V_O in a-Sn-Zn-O (Sn:Zn = 2:1) (EF at the CBM, referenced to ½O2) was studied in HSE06 (relaxed in HSE06) (remark: a learned potential made the glass; not checked against measurements), where its root-mean-square deviation of the formation energy from its site average, charge +2 equals 0.67 eV.
A C atom (bonded to 2 O) of intact adsorbed CO2 on fluorinated monoclinic HfO2(001) surface with 7.6 bridging F atoms per nm² (areal coverage of 0.95 per square nanometer) was studied in r2SCAN on r2SCAN+rVV10 geometries (remark: one of several forms of this termination; the surface is metastable, as it has a lower form), where its C Bader charge (ground state) equals 2.25 e.
Within ωB97M-V/SMD//B3LYP-D4, the breaking of the silicon-silicon bond in SiH(SiH3)2-SiH3 (a molecular model of silicon) by the F⁻ ion in water (3 additional explicit water molecules, 1 M etchant, associative mechanism) (remark: this method missed its lab check; no saddle was found, so a constrained structure stands in for it; in ωB97M-V/SMD it lies below a neighboring minimum, so is no barrier from that side) is found to have an activation free energy from the separated reactants to the first transition state (Si–F bond formation) at 25 °C of 56.8 kJ mol⁻¹ and a ΔG‡ of TS2 (Si–Si scission, 25 °C) measured from the separated reactants of 102.5 kJ mol⁻¹.
Within PBEsol on HSE06 geometries, the tantalum interstitial in α-Al2O3 (charge -1, spin 1, about C1 symmetry, nucleus: O with 4 Al at 1.78 to 1.90 Å, part of the defect, 2.94 Å from the atom with the most spin) (remark: this charge is never the stable one; the ground state is unsure) is found to have an a_iso(¹⁷O) of -10.4 MHz, an anisotropic ¹⁷O hyperfine coupling constant b (A∥ = a + 2b) of -2.85 MHz, a ¹⁷O CQ of -1.85 MHz and a Voronoi spin population of the atom of 0.053 electrons.
Within r2SCAN, the Σ3 (111)[1-10] symmetric tilt grain boundary in L12 Al3Sc (tensile loading along the GB normal, 0 K, lateral cell constrained, 40 sites, minimum in-plane width 5.8 Å, GBs 12 Å apart, E_cut = 450 eV, strain referred to the clean bicrystal length) is found to have a d_Al–Al, most-stretched bond, at 0% strain of 2.85 Å, a maximum void radius (center to nearest nucleus) at 0% strain of 2.0 Å, a maximum void radius (center to nearest nucleus) at 24% strain of 2.6 Å and a maximum sideways shift between adjacent atoms at a strain of 24% of 0.2 Å.
Within r2SCAN, a Zn atom (bonded to 4 O; 2.42 Å from the defect) at interstitial H (charge +1; as a hydroxyl; nearest metals Zn at 2.4 Å, Zn at 2.4 Å, Zn at 2.5 Å, In at 2.8 Å and Ga at 2.8 Å) in amorphous oxide with a metal composition of In:Ga:Zn = 1:3:6 (remark: not checked against measurements; a learned potential made the glass; includes a lasting rearrangement of the glass; without the cell's charged background, about 0.2 eV higher per unit of positive charge; with the core hole its sign may differ) is found to have an initial-state contribution to the Zn 1s binding energy shift from the average over Zn atoms in the defect-free film of 0.32 eV and a change in the atom's initial-state Zn 1s binding energy on introducing the defect of 0.19 eV.
the gas-phase dissociative ionization e⁻ + NbHEt4 → NbEt4⁺ (rearranged) + H + 2 e⁻ was studied in r2SCAN-D4//ωB97X-D3(BJ) (remark: not checked against measurements), where its 0 K thermochemical threshold energy equals 7.92 eV.
Within LAK on r2SCAN geometries, a Zn atom (bonded to 4 O at 1.88 to 2.09 Å) in amorphous InZnO_x (In/Zn = 1/5) (pristine, quenched model 5) (remark: such values missed their lab check; a learned potential made the glass) is found to have a ⁶⁷Zn C_Q of -25.0 MHz.
Within r2SCAN-D4/SMD//B3LYP-D4 with no outer waters, the aqueous equilibrium [GaBr(H2O)5]²⁺ + Br⁻ ⇌ [GaBr2(H2O)4]⁺ + H2O (remark: the same calculation in ωB97M-V/SMD missed its lab check; the method's mean absolute error on like measurements is 10.1 log units) is found to have a lg K for complex formation at 25 °C of 7.2.
Within r2SCAN+rVV10, one Re atom on a substrate-free 1T-TiS2 single layer with an isolated S vacancy in the upper atomic plane of S (relaxed adsorption configuration, approached from below) is found to have a Bader effective charge of Re, positive for electron loss of 0.26 e, a local magnetic moment on the Re atom from Hirshfeld partitioning of 0.66 μ_B, a net spin moment of 1.96 μ_B, a shortest Re-S distance of 2.23 Å and a shortest Re-Ti distance of 2.65 Å.
Within PBE0-D3(BJ)/SMD//B3LYP-D4, the aqueous oxidation of the Ge-Si bond of Ge(OH)-Si at a corner of a ten-atom cage cut from silicon and capped with H, as on a (111) face, with Si elsewhere (a cluster model of SiGe) by H2O2 (1 M etchant, +3 explicit H2O, multi-step oxidation) (remark: this method missed its lab check) is found to have a ΔGPC relative to isolated reactants (T = 25 °C) of -389.8 kJ mol⁻¹.
Within r2SCAN ΔSCF, an O atom (neighbours Ga at 1.80 Å (which has 5 O), In at 2.13 Å (5 O), In at 2.25 Å (4 O); 3.41 Å from the defect) at an O vacancy with one H 3.9 Å away (charge -1; as H on metal; the missing O was bonded to 2 Ga and 1 Zn; the metals nearest to the vacant site are Ga at 1.3 Å, Ga at 2.1 Å, In at 2.1 Å, Ga at 3.3 Å and Ga at 3.4 Å) in amorphous In-Ga-Zn oxide (In:Ga:Zn = 1:2:1) (remark: not checked against measurements; a learned potential made the glass; metals trap two of the electrons, and in HSE06 such forms are almost never as stable as charge +1; without the cell's charged background, about 0.2 eV higher per unit of positive charge) is found to have an O 1s core-level shift (CLS) from the mean O binding energy in the pristine film of -1.01 eV.
Within rev-vdW-DF2, the reaction Ru(C2H5)Cp(CO)2* → RuCp(CO)2* + C2H5* on Ru(0001) precovered with 7.5 NH per nm² (A = 1.59 nm²) (remark: this method missed its lab check on clean surfaces' barriers; the layer has a lower arrangement that the search missed) is found to have an activation energy from the adsorbed reactant of 1.07 eV.
Within HSE06 ΔSCF on r2SCAN+rVV10 geometries, a C atom (bonded to H and 2 C; one of 5 alike) of intact adsorbed aniline on bixbyite In2O3 exposing an adsorbate-free (111) plane (areal coverage of 0.56 per square nanometer) is found to have a BE(C 1s) relative to E_vac of the surface prior to adsorption (single-line experimental calibration) of 290.41 eV.
Within ωB97M-V/SMD//B3LYP-D4, acid hydrolysis of the Si–O bond in the SiO2 cluster model Si(OSiH3)(OH)2-OSiH3 by aqueous H3O⁺ (6 additional explicit water molecules, 1 M etchant, associative mechanism) (remark: this method missed its lab check; probably too high, as the hydronium must stay beside the bond) is found to have a gas-phase electronic energy term in the Gibbs free energy barrier ΔG‡ at 25 °C of -20.0 kJ mol⁻¹, an implicit solvation contribution to the free energy barrier at 25 °C of 24.4 kJ mol⁻¹, a ZPE part of the Gibbs barrier (25 °C) of 9.8 kJ mol⁻¹, a thermal enthalpy contribution to the Gibbs free energy of activation at 25 °C of -4.9 kJ mol⁻¹ and a −TΔ‡S (25 °C) of 69.2 kJ mol⁻¹.
Ge(110) with a full top-site H termination (one H per top Ge atom) after adsorbing 2.9 HCl per nm² (cell area 1.36 nm²) was studied in r2SCAN+rVV10 (remark: a rebuilt layer, which a real surface needn't reach), where its broken back-bond count per simulation cell equals 4.
Within r2SCAN, an O atom (bonded to 1 In, 1 Ga and 1 Zn; 3.76 Å from the defect) at interstitial H (charge +1; as a hydroxyl; nearest metals Ga at 2.4 Å, Ga at 2.6 Å, In at 2.8 Å, In at 3.1 Å and Zn at 3.3 Å) in low-density amorphous structure of InGaZnO4 at 5.24 grams per cubic centimetre (remark: not checked against measurements; a learned potential made the glass; includes a lasting rearrangement of the glass; without the cell's charged background, about 0.2 eV higher per unit of positive charge; with the core hole its sign may differ) is found to have an initial-state contribution to the O 1s binding energy shift from the average over O atoms in the defect-free film of 0.07 eV and a change in the atom's initial-state O 1s binding energy on introducing the defect of 0.24 eV.
an isolated In adatom on Os(0001) was studied in transition-state theory on RPBE with r2SCAN+rVV10's prefactor (remark: the same calculation in r2SCAN+rVV10 missed its lab check on barriers; only a scale, as the barrier is under 3 kT), where its rate constant k_hop(25 °C) per path, easiest direction equals 2e+11 s⁻¹, its rate constant k_hop(100 °C) per path, easiest direction equals 2.9e+11 s⁻¹, its rate constant k_hop(250 °C) per path, easiest direction equals 4.6e+11 s⁻¹ and its rate constant k_hop(400 °C) per path, easiest direction equals 5.8e+11 s⁻¹.
Within DD-RSH-CAM, copper replacing cerium in cubic CeO2 (remark: less sure for a partly filled d or f shell; r2SCAN misplaces the host's 4f levels; an unsure finite-size correction; this method missed its lab check) is found to have a transition level (+4/+5) above Ev of 0.70 eV and a transition level (+4/+5) below Ec of 4.44 eV.
Within RPBE//r2SCAN+rVV10, hydroxylated MgO(111) (13.1 bridging OH/nm²) after OH → F exchange at 9.8 sites per nm² (cell area 0.92 nm²) is found to have a vacuum level shift relative to the unmodified surface, referenced to the electrostatic potential deep in the slab of 2.83 eV.
diffusion of the pair of substitutional S and a vacancy on Ru sites along the Σ3 (112)[1-10] symmetric tilt grain boundary in CsCl-type RuAl was studied in PBEsol (remark: not checked against measurements; the defect's lowest form includes an antisite, and might come apart; a path might leave an antisite behind), where its migration energy along [1-10] equals 2.39 eV, its migration energy along [11-1] equals 2.72 eV, its migration barrier along the easiest direction, referenced to bulk equals 0.33 eV and its migration barrier in the easiest direction minus the bulk's, plus the segregation energy equals -0.38 eV.
The reaction B-N + HBr → B-Br + H-N of one molecule with one B-N bond in amorphous SiBCN with 8% H (modelled as Si28B24N54C8H10) (at one 1.44 Å bond picked as typical, with the attacked B bonded to 2 N and 1 C, and the leaving N to 2 B and 1 Si at angles of 98° and 129° to the bond) was studied in transition-state theory on r2SCAN+rVV10 (remark: not checked against measurements; the glass is a bond-switching model; this glass's gap and easiest reactions may be those of defects; may be several orders of magnitude too high; the attacked bond doesn't fully break; no tunnelling or back reaction), where its base-10 logarithm of the unimolecular rate constant in s⁻¹ for reaction of the pre-reactive complex at 25 °C equals 10.1 and its log10 of the reaction rate per bond in s⁻¹ at 25 °C, in equilibrium with the gas at 1 bar equals -36.5.
The oxygen self-interstitial in beta-Ga2O3 (space group C2/m) (spin magnetic moments of 0 and 1 μB in charge states 0 and -1, respectively, metastable in charge state 0) was studied in HISS + one-dimensional multiphonon theory with HSE06 coupling (remark: a lower electronic state was found; one charge is never the lowest (negative U); one vibration describes it poorly; the host also self-traps holes; other routes probably dominate; such values missed their lab check badly, and real capture can be far faster), where its hole trapping cross-section at 300 K, direct multiphonon mechanism, trap charge -1 before capture equals 2.9e-17 cm².
Within r2SCAN+rVV10, single Sb atom on freestanding pristine monolayer InSe (remark: not checked against measurements; assumes that the spin changes freely) is found to have a permeation barrier across the sheet, referenced to the lowest-energy site of 1.30 eV.